With rev-vdW-DF2, we obtain for an ordered monolayer of the alkyne C6H10 (R-C≡CH → RCC* + ½ H2, R = butyl) on Cu(100) (clean surface) (remark: not checked against measurements; a small difference, which magnifies errors) a reaction energy per added molecule (on going from 3.94 to 4.51 per nm², negative if favourable) of -1.2 eV and a reaction energy per added molecule (on going from 4.51 to 5.26 per nm², negative if favourable) of -1.0 eV.
Calculations on a free-standing (111) film of 3 cation layers cut from polar orthorhombic (Pca21) ZrO2 (polar axis c, with 4 H2O taken up on each face per 46 Å² cell) with HSE06 on r²SCAN+rVV10 geometries (remark: this method missed its lab check; some molecules are loosely bound and turn easily; sensitive to the arrangement of H; the k-mesh can miss a band edge) yield an ionisation energy (from the bulk band edge, polarization's positive face) of 6.28 eV and an ionisation energy (from the bulk band edge, polarization's negative face) of 6.87 eV.
Calculations on gaseous SiH2I⁺ (singlet, cation of: iodosilyl radical) with ωB97X-D3(BJ) yield a Hirshfeld charge on the Si atom of 0.65 e, a Hirshfeld charge on each H atom of 0.02 e and a Hirshfeld charge on the I atom of 0.31 e.
Calculations on wurtzite ZnO with Se on 2.08% of the anion sites (stress-free, Zn48O47Se cell) with HSE06 (remark: this method missed its lab check) yield a calculated band gap (counting any defect levels) of 2.2 eV.
With harmonic transition-state theory on rev-vdW-DF2, we obtain for CH3C(CH3)NCH(a) → CH3C(CH3)NC(a) + H(a) on NiSi(111)-Ni/Si (remark: this method missed its lab check on barriers) a log10 of the forward rate constant in s⁻¹ (200 °C) of 0.9, a log10 of the forward rate constant in s⁻¹ (300 °C) of 2.9, a log10 of the forward rate constant in s⁻¹ (400 °C) of 4.3 and a log10 of the backward rate constant in s⁻¹ (300 °C, per site at unit coverages) of 3.0.
With HSE06-D3(BJ)//r²SCAN+rVV10, we obtain for the reaction Zr* + 4 F* + 3 HCOOH(g) → Zr vacancy + ZrF(HCOO)3(g) + 3 HF(g) at a top Zr atom (originally bonded to already come out onto the surface, 6.4 Å from its site, and has 6 F) on ZrO2(-111) (monoclinic, fluorinated surface, 18.0 F/nm²) (in a rebuilt form of the surface, 1.33 nm² cell) (remark: r2SCAN+rVV10 missed its lab check on which materials etch; the surface has many rebuilt forms, and lower ones may exist; the surface is metastable, as it has a lower form) an overall reaction energy per atom removed of 3.06 eV.
Calculations on ClF3 adsorbed on 4H-SiC(0001), with one H on each top Si atom (coverage 1.02 per nm², reacted: split into FCl (unbound) and 2 × F (on Si), 2 Cl-F bonds opened) with rev-vdW-DF2//r²SCAN+rVV10 (remark: not checked against measurements; other products may be lower) yield a reactive adsorption energy from the gas (negative if exothermic) of -6.50 eV.
With B2GP-PLYP-D3(BJ)//ωB97X-D3(BJ), we obtain for the gas-phase dissociative ionization e⁻ + SiMe2Br2 → SiMe2Br + Br⁺ + 2 e⁻ (remark: not checked against measurements) a thermochemical threshold energy at 0 K of 15.78 eV.
Calculations on a Vac_Ti-Zr_Ti pair in alpha-Ti (in the lowest form on its migration path) with PBEsol (remark: a rival form or path lies close; this method missed its lab check) yield a lowest principal value of the elastic dipole (positive if it expands the crystal) of -3.5 eV, a middle principal value of the elastic dipole (positive if it expands the crystal) of -1.2 eV and a highest principal value of the elastic dipole (positive if it expands the crystal) of 0.9 eV.
Calculations on the dissociation of adsorbed HCOOH to adsorbed HCO and OH on the Rh(111) surface with CH2CHCH2 preadsorbed at a coverage of 3.0 nm⁻² (1.01 nm² cell) with rev-vdW-DF2 (remark: not checked against measurements) yield a reaction energy (each species adsorbed separately) of -0.24 eV.
With r²SCAN+rVV10, we obtain for a surface Pt atom (bonded to 9 Pt, and to Mo of the adsorbate; level with the adsorbate-free surface's top heavy atom; one of 2 alike) beside the adsorbed product of the step MoO2Cl* → MoO2* + Cl* (earlier: MoO2Cl2 dissociates at its bond to Cl) on adsorbate-free Pt (111) facet (coverage 0.94 per nm²) (remark: the program warned about the relaxation's electronic state; the product may have lower forms) a shortest bond length Pt-Pt of 2.71 Å, a longest bond length Pt-Pt of 2.85 Å and a bond length Pt-Mo (to the adsorbate) of 3.18 Å.
With harmonic transition-state theory on r²SCAN+rVV10//rev-vdW-DF2, we obtain for CH3NH* → CH3* + NH* on Si-terminated CoSi2(111) (remark: the same calculation in rev-vdW-DF2 missed its lab check on barriers) a log10 of the forward rate constant in s⁻¹ (200 °C) of -13.6, a log10 of the forward rate constant in s⁻¹ (300 °C) of -8.8, a log10 of the forward rate constant in s⁻¹ (400 °C) of -5.4 and a log10 of the backward rate constant in s⁻¹ (300 °C, per site at unit coverages) of -5.4.